First-principles data

With scalar-relativistic r2SCAN, we obtain for an isolated system of one neutral antimony atom and one neutral thallium atom (lowest-energy electronic solution found, vs. two non-interacting atoms) (remark: not checked against measurements) a V(r = 0.4 Å) of 8893.6 eV, a V(r = 0.45 Å) of 6234.2 eV, a V(r = 0.5 Å) of 4527.4 eV, a V(r = 0.6 Å) of 2552.3 eV, a V(r = 0.7 Å) of 1483.4 eV and a V(r = 0.8 Å) of 893.5 eV.